First-principles data

tetragonal Ga₂AlSb₃ (I4̄m2, tetragonal), interstitial Sb (Sbᵢ), under the most favorable growth conditions for the defect
functional: r²SCAN+rVV10 with HSE06 band edges
formation energy with Fermi level in mid gap: 3.27 eV

monoclinic silver antimony sulfide (C2/c, monoclinic), Eu dopant on an Ag site (Eu_Ag), lattice site 4e (0, 0.49, 0.25), growth environment where the defect forms most readily
functional: r²SCAN with HSE06 band edges
remark: further charges may be stable
formation energy with Fermi level in mid gap: 0.81 eV

monoclinic Mg₂ZnS₃ (Cc, monoclinic), F dopant on a S site (F_S), Wyckoff position 4a at (0.38, 0.24, 0.62), chemical potentials most favourable to the defect
functional: r²SCAN with HSE06 band edges
formation energy with Fermi level in mid gap: 1.05 eV

CaGe4O9 (C2), Ca vacancy, in the growth that favours it most
functional: r²SCAN with HSE06 band edges
formation energy with Fermi level in mid gap: 2.95 eV

rhombohedral AgBS₂ (R3c, rhombohedral), missing S atom (v_S), 18b position, fractional coordinates 0.04, 0.25, 0.64, optimal growth conditions for forming the defect
functional: r²SCAN with HSE06 band edges
formation energy with Fermi level in mid gap: 2.08 eV

triclinic Nb₂Se₉ (P1̄, triclinic), missing Nb atom (v_Nb), Wyckoff 2i, x = 0.41, y = 0.4, z = 0.36, growth conditions giving the defect its lowest formation energy
functional: r²SCAN+rVV10 with HSE06 band edges
remark: further charges may be stable
formation energy with Fermi level in mid gap: 1.43 eV

tetragonal K₂Mg₂AsP (P4mm, tetragonal), Pr dopant on a K site (Pr_K), 1b position, fractional coordinates 0.5, 0.5, 0.28, optimal growth conditions for forming the defect
functional: r²SCAN+rVV10 with HSE06 band edges
formation energy with Fermi level in mid gap: 1.30 eV

HgInAsSe (R3m), F on Se's site, in the growth that favours it most
functional: r²SCAN+rVV10 with HSE06 band edges
formation energy with Fermi level in mid gap: 0.64 eV

tetragonal AgCuCdSiTe₄ (I4̄, tetragonal), N dopant on a Te site (N_Te), under the most favorable growth conditions for the defect
functional: r²SCAN+rVV10 with HSE06 band edges
formation energy with Fermi level in mid gap: 3.31 eV

Cu2ZnIn2S5 (Cm), Zn vacancy, in the growth that favours it most
functional: r²SCAN with HSE06 band edges
remark: further charges may be stable
formation energy with Fermi level in mid gap: 0.47 eV

orthorhombic InAlN₂ (Pmc2₁, orthorhombic), antisite Al on the In sublattice (Al_In), in equilibrium with the host's decomposition products
functional: r²SCAN with HSE06 band edges
formation energy with Fermi level in mid gap: 0.25 eV

RbCdCl3 (Pnma), Li on Cd's site, in the growth that favours it most
functional: r²SCAN+rVV10 with HSE06 band edges
formation energy with Fermi level in mid gap: 0.32 eV

LiInMo3O8 (P3m1), F on O's site, site 3d at 0.16 0.84 0.78, in the growth that favours it most
functional: r²SCAN with HSE06 band edges
remark: further charges may be stable
formation energy with Fermi level in mid gap: 0.31 eV

rhombohedral Ba₃SrZn₂W₂O₁₂ (R3m, rhombohedral), antisite Ba on the Sr sublattice (Ba_Sr), under the most favorable growth conditions for the defect
functional: r²SCAN with HSE06 band edges
remark: further charges may be stable
formation energy with Fermi level in mid gap: 0.04 eV

o-silicon diphosphide (Pbam, orthorhombic), Ge dopant on a P site (Ge_P), lattice site 4h, frac. coords 0.11 0.61 0.5, in the growth limit where the defect forms most readily
functional: r²SCAN+rVV10 with HSE06 band edges
remark: further charges may be stable
formation energy with Fermi level in mid gap: 0.77 eV

triclinic C₁₆H₁₂N₂O₈ (P1̄, triclinic), missing O atom (v_O), 2i site at (0.31, 0.17, 0.72), in equilibrium with the host's decomposition products
functional: r²SCAN+rVV10 with HSE06 band edges
remark: Its formation energy is below zero at every Fermi level, so either the crystal takes up this defect in bulk, or a competing phase that would limit it isn't listed
formation energy with Fermi level in mid gap: -0.47 eV

cubic Y₃Au₃Bi₄ (I4̄3d, cubic), H interstitial (Hᵢ), under the most favorable growth conditions for the defect
functional: r²SCAN+rVV10 with HSE06 band edges
formation energy with Fermi level in mid gap: 1.50 eV

orthorhombic BaAg₂GeSe₄ (I222, orthorhombic), Al dopant on a Ge site (Al_Ge), under the most favorable growth conditions for the defect
functional: r²SCAN+rVV10 with HSE06 band edges
remark: Its formation energy is below zero at every Fermi level, so either the crystal takes up this defect in bulk, or a competing phase that would limit it isn't listed
formation energy with Fermi level in mid gap: -0.64 eV

orthorhombic calcium thiogallate (Fddd, orthorhombic), La dopant on a Ca site (La_Ca), Wyckoff position 8a at (0.12, 0.12, 0.12), chemical potentials most favourable to the defect
functional: r²SCAN with HSE06 band edges
remark: further charges may be stable
formation energy with Fermi level in mid gap: -0.06 eV

InAlP2 (I-42d), In on Al's site, in the growth that favours it most
functional: r²SCAN with HSE06 band edges
formation energy with Fermi level in mid gap: 0.11 eV

monoclinic CsGaSe₃ (P2₁/c, monoclinic), H interstitial (Hᵢ), under the most favorable growth conditions for the defect
functional: r²SCAN+rVV10 with HSE06 band edges
formation energy with Fermi level in mid gap: 1.10 eV

monoclinic Ag₂HgGeTe₂S₂ (C2, monoclinic), F dopant on a S site (F_S), under the most favorable growth conditions for the defect
functional: r²SCAN+rVV10 with HSE06 band edges
formation energy with Fermi level in mid gap: 0.80 eV

rock-salt CaO (Fm-3m), N on O's site, in the growth that favours it most
functional: r²SCAN with HSE06 band edges
formation energy with Fermi level in mid gap: 0.98 eV

AgAlO2 (P63/mmc), interstitial Al, in equilibrium with the phases into which the crystal would decompose
functional: r²SCAN with HSE06 band edges
remark: further charges may be stable
formation energy with Fermi level in mid gap: 8.02 eV